Ni2Pt2Al5Si3 (space group Fmm2)
functional: rMS-RPBEl
remark: doubtful: it includes the strain energy of another functional's geometry
enthalpy of formation: -0.6 eV per atom

trigonal PbTa$_{2}$O$_{6}$ (space group P$\bar{3}$1m, no. 162)
functional: r²SCAN
enthalpy of formation: -2.8 eV per atom

monoclinic ordered Hg$_{0.6}$Zn$_{0.4}$Se (space group Cm, no. 8)
functional: GGA-PBEsol
enthalpy of formation: -0.4 eV per atom

monoclinic PdSe$_{5}$ (space group C2/m, no. 12)
functional: WC
remark: doubtful: it includes the strain energy of another functional's geometry
enthalpy of formation: -0.1 eV per atom

orthorhombic HfTaW$_{2}$Si$_{4}$ (space group Pmmm, no. 47)
functional: r2SCAN+SOC
enthalpy of formation: 0.0 eV per atom

BaLaTi2O6 (space group P4/mmm)
functional: BLYP
remark: doubtful: it includes the strain energy of another functional's geometry
enthalpy of formation: -3.5 eV per atom

monoclinic In$_{4}$BAs$_{3}$Sb$_{2}$ (space group Cm, no. 8)
functional: MACE-MPA-0 (machine-learned potential)
enthalpy of formation: 0.0 eV per atom

P4Te3 (space group R-3m)
functional: r2SCAN+D4
remark: doubtful: it includes the strain energy of another functional's geometry
enthalpy of formation: 0.3 eV per atom

hexagonal Pt$_{2}$MoS$_{4}$Se$_{2}$ (space group P$\bar{6}$m2, no. 187)
functional: HSE06
remark: doubtful: it includes the strain energy of another functional's geometry
enthalpy of formation: -0.1 eV per atom

NiAg8In5 (space group Amm2)
functional: SOGGA
enthalpy of formation: 0.0 eV per atom

AgCd2InSe4 (space group Cm)
functional: r²SCAN
enthalpy of formation: -0.6 eV per atom

PtSbS (space group P213)
functional: LAK
enthalpy of formation: -0.5 eV per atom

orthorhombic ordered W$_{0.75}$Mo$_{0.25}$Se$_{1.5}$Te$_{0.5}$ (space group Pmm2, no. 25)
functional: LDA
remark: doubtful: it includes the strain energy of another functional's geometry
enthalpy of formation: -0.5 eV per atom

Cs2PdO2 (space group Immm)
functional: GGA-PBEsol
enthalpy of formation: -1.0 eV per atom

tetragonal LaPt$_{2}$Pb$_{2}$ (space group P4/nmm, no. 129)
functional: PET-OMAD-S (machine-learned potential)
enthalpy of formation: -0.5 eV per atom

IrNi3Cu2 (space group P-3m1)
functional: PET-OMat-S (machine-learned potential)
enthalpy of formation: 0.0 eV per atom

tetragonal Sc$_{2}$ZrPd (space group P4/mmm, no. 123)
functional: GGA-PBEsol
enthalpy of formation: -0.4 eV per atom

orthorhombic Ti$_{4}$CN$_{3}$ (space group Cmmm, no. 65)
functional: RPA@r2SCAN
enthalpy of formation: -1.6 eV per atom

hexagonal Zr$_{6}$GeBi$_{2}$ (space group P$\bar{6}$2m, no. 189), ordering with P$\bar{6}$2m symmetry, 42% of pairs unlike
functional: TM
remark: doubtful: it includes the strain energy of another functional's geometry
enthalpy of formation: -0.5 eV per atom

orthorhombic Co$_{3}$Cu (space group Pmmn, no. 59)
functional: r²SCAN
remark: doubtful: it includes the strain energy of another functional's geometry
enthalpy of formation: 0.1 eV per atom

trigonal RbNaRuF$_{6}$ (space group P312, no. 149)
functional: vdW-DF2
enthalpy of formation: -2.6 eV per atom

rhombohedral FrK$_{2}$Ag$_{3}$Sb$_{2}$ (space group R$\bar{3}$m, no. 166)
functional: GGA-PBEsol
enthalpy of formation: -0.3 eV per atom

tetragonal Mg$_{5}$Y$_{3}$ (space group I4/mmm, no. 139)
functional: MACE-MPA-0 (machine-learned potential)
enthalpy of formation: -0.1 eV per atom

orthorhombic NaCoCl$_{3}$ (space group Cmc2$_{1}$, no. 36)
functional: r2SCAN+D3(BJ)
enthalpy of formation: -1.5 eV per atom

hexagonal GdPd$_{2}$In$_{3}$ (space group P6/mmm, no. 191)
functional: GGA-PBEsol
enthalpy of formation: -0.6 eV per atom

InSe (space group I4/mmm)
functional: GGA-PBEsol
enthalpy of formation: -0.5 eV per atom
experiment: InSe (phase not stated): formation enthalpy = -118 kJ/mol (powder, 298.15 K, uncertainty 13 kJ/mol, auxiliary data not documented, oxygen combustion calorimetry)

AlPO4 (space group P21)
functional: LDA
enthalpy of formation: -2.9 eV per atom
experiment: AlPO4 (berlinite, P3121): formation enthalpy = -1733.4 kJ/mol, or -2.9942 eV/atom (298.15 K)

PbPtN (space group P42/mmc)
functional: LDA
enthalpy of formation: 0.1 eV per atom

rhombohedral Y$_{3}$Ag$_{2}$Al$_{7}$ (space group R$\bar{3}$m, no. 166)
functional: vdW-DF2
enthalpy of formation: -0.4 eV per atom

hexagonal CsCuSe (space group P6$_{3}$/mmc, no. 194)
functional: RPA@r2SCAN
remark: doubtful: it includes the strain energy of another functional's geometry
enthalpy of formation: -0.9 eV per atom

tetragonal Au$_{3}$Ni$_{5}$ (space group I$\bar{4}$m2, no. 119)
functional: GGA-PBEsol
enthalpy of formation: 0.1 eV per atom

tetragonal UCo$_{5}$Si$_{3}$ (space group P4/mmm, no. 123)
functional: r²SCAN
remark: doubtful
enthalpy of formation: -0.4 eV per atom